Computed values

LaScN2 (space group Cmmm) by MS0 (remark: doubtful: it includes the strain energy of another functional's geometry) -> ΔEf -1.51 eV/atom
W3Ru5 (space group P-6m2) by DFT-r2SCAN -> ΔEf 0.10 eV/atom
V3Co2Ir (space group C2/m) by MACE-MPA-0 (machine-learned potential) -> ΔEf -0.28 eV/atom
VMn3 (space group Pm-3m, No. 221) by DFT (LDA) -> ΔEf 0.04 eV/atom
CaRu2Zn2B (space group P4/mmm, No. 123) by OFR2 -> ΔEf -0.24 eV/atom
PdPt5 (space group C2/m) by DFT (LDA) -> ΔEf -0.02 eV/atom
ordered Cd0.75Zn0.25S0.75Te0.25 (space group Pm, No. 6) by MACE-MPA-0+D3(BJ) (machine-learned potential) -> ΔEf -0.62 eV/atom
SrEuIr4Ge4 (space group Cmmm) by DFT-r2SCAN -> ΔEf -0.75 eV/atom
Mo2PtNi (space group I4/mmm, No. 139) by PET-OMat-S (machine-learned potential) -> ΔEf -0.15 eV/atom
AlB2-type scandium diboride by mBEEF -> ΔEf -0.84 eV/atom; vs experiment: formation enthalpy = -63.3 kcal/mol (298 K)
TiTaAl2 (space group Cmmm, No. 65) by SCAN -> ΔEf -0.37 eV/atom
Sc2AgAl (space group Cmcm, No. 63) by DFT-HSE06 -> ΔEf -0.41 eV/atom
Ti2V3Cu (space group R-3m) by MACE-MPA-0 (machine-learned potential) -> ΔEf 0.04 eV/atom
Sr2Ca4Te5Se (space group C2/m, No. 12) by MS0 -> ΔEf -1.85 eV/atom
HfZr2O6 (space group Cm) by r2SCAN+rVV10 (remark: doubtful: it includes the strain energy of another functional's geometry) -> ΔEf -3.76 eV/atom
BaBi2S2O4 (space group C2, No. 5) by SevenNet-0 (machine-learned potential) -> ΔEf -1.02 eV/atom
La5TiIn2N2 (space group I4/mmm, No. 139) by DFT-HSE06 -> ΔEf -0.89 eV/atom
YCuSi (space group P4/nmm, No. 129) by PET-OMat-S (machine-learned potential) -> ΔEf -0.64 eV/atom
ordered Ba0.6Sr0.2Ca0.2O (space group Cm, No. 8) by DFT-HSE06 -> ΔEf -2.62 eV/atom
InSnTe3 (space group P-31m, No. 162) by rVV10 -> ΔEf -0.15 eV/atom
SrCdS2O8 (space group R-3, No. 148) by DFT-r2SCAN -> ΔEf -1.96 eV/atom
AlIn2As3 (space group P6322) by rSCAN -> ΔEf -0.11 eV/atom
ZrAgIn (space group F-43m, No. 216) by SCAN -> ΔEf -0.28 eV/atom
Pb3HgSe2Te2 (space group R-3m, No. 166) by rev-vdW-DF2 -> ΔEf -0.39 eV/atom